- reaction of HCl with SiF(OSiH3)3 in water to give SiFCl(OSiH3)2 and SiH3(OH), undissociated solutes at 1 mol L⁻¹ in pure water, no explicit solvent molecules: LC-ωPBE-D3(BJ)/SMD//B3LYP-D4 (remark: checked against only a few measurements) free energy of reaction ΔGr (T = 25 °C) 22.5 kJ/mol
- Hf in place of one Mo atom 1.2 Å below the Si-terminated hexagonal MoSi2(10-11) surface: rev-vdW-DF2 vertical offset of Hf above the highest atoms of the clean substrate -0.91 Å, off-site displacement of Hf 0.30 Å, Hf–Si nearest-neighbour distance 2.64 Å, Bader charge on Hf 1.29 e, greatest distance moved by a host atom 0.23 Å
- amorphous gallium zinc oxide with an atomic Ga:Zn ratio of 1:1, Zn atom (neighbours O at 1.92, 1.96, 2.00 and 2.16 Å; nearest metal Ga at 2.84 Å), non-defective cell, melt-quench realization 1: HSE06 ΔSCF on r²SCAN geometries (remark: not checked against measurements; a learned potential made the glass) core-electron binding energy shift ΔCEBE of Zn 2p from the Zn mean in the defect-free film 0.33 eV
- O⁻ + MoCl3⁺ ion-pair channel of gas-phase MoOCl3 under electron impact: B2GP-PLYP-D3(BJ)//ωB97X-D3(BJ) (remark: not checked against measurements) thermodynamic threshold (T = 0 K) 13.83 eV
- gaseous B(OH), name: hydroxoboron: CCSD(T)//ωB97X-D3(BJ) (remark: not checked against measurements) IP_vert 9.98 eV, AIE 9.76 eV
- the aqueous cleavage of the Si-O bond of Si(OSiH3)2(SiH3)-OSiH3 (a cluster model of silicon's native oxide) by OH⁻, 3 further explicit waters, etchant at 1 mol/L, associative path: ωB97M-V/SMD//B3LYP-D4 (remark: this method missed its lab check) electronic energy of the pre-reaction complex with respect to the separated reactants -27.4 kJ/mol, electronic energy of the first transition state (Si-O bond formation) relative to the separated reactants -40.4 kJ/mol, Eel(adduct intermediate) − Eel(separated reactants) -86.2 kJ/mol, electronic energy of TS2 (Si-O bond cleavage) relative to the separated reactants -64.2 kJ/mol, Eel(product complex) − Eel(separated reactants) -82.7 kJ/mol
- ZnO (space group P6_3mc) doped with 8.8×10²⁰ cm⁻³ of Al replacing 2.08% of the Zn atoms, non-SOC calculation, ordered array of neutral impurities, host at its undoped r2SCAN lattice constants: LAK on r²SCAN geometries (remark: not checked against measurements) height of the Fermi level above the conduction band bottom for rigid-band doping of the pure crystal to the same free-electron density 1.024 eV, D(EF) for rigid bands of the pure host at matched electron density 1.7e+21 per eV per cm³
- the gas-phase dissociative electron attachment e⁻ + PFCl2 → PCl2 + F⁻: PBE0-D3(BJ)//ωB97X-D3(BJ) (remark: not checked against measurements) thermodynamic threshold (T = 0 K) 1.60 eV
- electron-attachment-induced cleavage of vapor-phase SnH3F into neutral SnH2F and the atomic hydrogen anion: ωB97M-V//ωB97X-D3(BJ) (remark: not checked against measurements) thermodynamic threshold (T = 0 K) 2.41 eV
- the gas-phase dissociative electron attachment e⁻ + SiFClBr → SiClBr⁻ + F: r²SCAN-D4//ωB97X-D3(BJ) (remark: not checked against measurements) thermodynamic threshold (T = 0 K) 3.41 eV
- short-circuited Mo(110)/Pca2_1-Hf0.5Zr0.5O2(001)/Mo(110) heterostructure, bcc Mo strained to fit an ordered-alloy film of 8 cation layers, sharp interfaces, single domain, P defined relative to cubic fluorite, top-electrode interface with 100% Y substitution in the outermost cation layer and 1/2 O removed per substituent, poled toward the top electrode: TASK on r²SCAN+rVV10 geometries (remark: the same calculation in HSE06 missed its lab check) Schottky barrier for electrons ΦBn (P away from the contact) 1.78 eV, Φn (P pointing toward the interface) 1.05 eV, Φp (P pointing away from the interface) 3.53 eV, hole injection barrier at the electrode to which the polarization points 4.26 eV
- NH2⁺ + HfCl(NH2) + 2e⁻ fragmentation channel of gas-phase HfCl(NH2)2 under electron impact: CCSD(T)//ωB97X-D3(BJ) (remark: not checked against measurements; the spin-orbit correction may lower a closed shell slightly too much) thermodynamic threshold (T = 0 K) 15.43 eV
- monoclinic HfO2 (P2_1/c), nearest-neighbor Vac_O–Ti_Hf pair, charge +2, on the O site with 3 Hf at 2.04 to 2.14 Å, atom: Hf with 6 O at 2.03 to 2.20 Å, 2.3 Å from the defect: r²SCAN ΔSCF (remark: such values missed their lab check, which had only other elements; the frozen core may make Hf's shifts 10 to 20% too large) Hf 4f core-level binding energy shift from the defect-free crystal 0.54 eV, initial-state Hf 4f binding-energy shift with respect to the pristine crystal 0.54 eV, final-state relaxation contribution to the Hf 4f BE shift from the perfect-lattice value 0.00 eV
- monoclinic (P21/c) HfO2 with Gd on 12.5% of the cation sites and compensating vacancies on 3.12% of the O sites, stress-free, one quasi-random Hf28Gd4O62 cell: DFT-HSE06 (remark: not checked against measurements) ε∞ (mean) 4.18
- Zr (P6_3/mmc), migration of the O interstitial, direction of maximum diffusivity, only weakly anisotropic: PBEsol + harmonic transition-state theory on rescaled r²SCAN geometries and vibrations (remark: the same calculation in r2SCAN missed its lab check on diffusivities) log10 of the diffusion coefficient in m²/s at 100 °C -33.0, log10 of the diffusion coefficient in m²/s at 400 °C -21.0, log10 of the diffusion coefficient in m²/s at 800 °C -15.5, apparent activation energy of the diffusion coefficient at 400 °C 1.99 eV, common logarithm of the diffusion frequency factor D₀ in m²/s at 400 °C -6.1
- RuCpEt(CO)2 adsorbed on bare RuO2(110), coverage 0.85 per nm², intact: vdW-DF2 (remark: the same calculation in r2SCAN+rVV10 missed its lab check) adsorption energy, negative when adsorption is favourable -1.44 eV
- adsorbate-free Ir(111), O atom (in OH; bonded to H, and to 2 Ir of the surface) of the adsorbed product of the step H2O → OH* + H* (H2O dissociates at a bond to H), at a coverage of 0.98/nm²: PBEsol ΔSCF on r²SCAN+rVV10 geometries (remark: not checked against measurements; the product may have lower forms) O 1s chemical shift from oxygen bonded to 2 H in the free H2O molecule, vacuum-referenced by adding the adsorbate-free surface's work function -3.44 eV
- gaseous InCl2I⁺, doublet, cation of: dichloroiodoindium: ωB97X-D3(BJ) Hirshfeld charge on In 0.74 e, q_Hirshfeld per Cl atom -0.10 e, Hirshfeld charge on I 0.46 e, Hirshfeld spin population on the In atom 0.02, Hirshfeld atomic spin population of each Cl 0.01, Hirshfeld spin population on the I atom 0.97
- a-SiO2 (4.1 OH/nm²), reaction MoF6 → MoF5* + F* at a full inhibitor layer of ethanol (bound by EtOH + OH* → C2H5O* + H2O; 3.4 per nm²), less one molecule per cell,, lateral cell area: 1.45 nm²: r²SCAN+rVV10 (remark: not checked against measurements; one patch of a glass that a learned potential made; the slab has a lower form) ETS relative to the separated reactants 0.42 eV, surface reaction barrier starting from the adsorbed state 0.78 eV
- dissociation of adsorbed CH2CHCH into adsorbed CHCHCH and H on Mo(110): non-spin-polarized r²SCAN+rVV10//rev-vdW-DF2 in VASP (remark: the same calculation in rev-vdW-DF2 missed its lab check; these minima needn't be the lowest) forward energy barrier measured from the nearest reactant-side minimum along the reaction path 0.348 eV, Ea,rev from the local minimum directly following the TS 0.731 eV
- V–Cd pair (neutral atoms, isolated), spin-polarized (unrestricted), lowest state found: scalar-relativistic r²SCAN Nα − Nβ at R = 0.7 Å 3, Nα − Nβ at R = 0.8 Å 3, Nα − Nβ at R = 0.9 Å 3, Nα − Nβ at R = 1 Å 3, Nα − Nβ at R = 1.1 Å 3, Nα − Nβ at R = 1.2 Å 3
- amorphous In-Ga-Zn oxide (In:Ga:Zn = 2:2:1), Ga atom (bonded to 6 O; 2.42 Å from the defect) at interstitial H (charge -1; as a hydroxyl; nearest metals Ga at 2.4 Å, In at 2.4 Å, Zn at 2.5 Å, Zn at 2.7 Å and In at 3.1 Å): HSE06 on r²SCAN geometries (remark: such values missed their lab check; a learned potential made the glass; metals trap two of the electrons, and in HSE06 such forms are almost never as stable as charge +1; includes a lasting rearrangement of the glass) ⁷¹Ga C_Q 9.5 MHz
- rs-MgO (16-f.u. supercell, 2 Mg replaced with Ba), one quasi-random cell, stress-free, space group Fmm2, pseudocubic axes a ≤ b ≤ c: DFT (LDA) (remark: the same calculation in r2SCAN+rVV10 missed its lab check; the rock-salt cell is partly reconstructed) soft-mode wavenumber along a 345 cm⁻¹, soft-mode frequency (E ∥ b) 204 cm⁻¹, frequency of the c-polarised soft phonon 204 cm⁻¹, fractional soft-mode contribution to ε_ion along a 0.13, soft-mode share of the b-axis lattice permittivity 0.11, soft-mode fraction of the ionic dielectric constant along c 0.11
- β-Si3N4(0001), surface coverage 6.0 NH2 nm⁻² and 6.0 NH nm⁻², reaction N-H* + Hf(NEt2)4 → N-Hf(NEt2)3* + HNEt2 (first ligand exchange), 1.50 nm² slab cell: HSE06-D3(BJ)//r²SCAN+rVV10 (remark: r2SCAN+rVV10 missed its lab check on barriers) barrier height referenced to the adsorbed state 1.19 eV, ETS relative to separated reactants 0.16 eV, reverse activation energy from the adsorbed products 0.23 eV